Simulation summary

Gd2 Pd5 Pt1 (P4/mmm, tetragonal) by DFT-r2SCAN => formation energy from the elements -0.88 eV/atom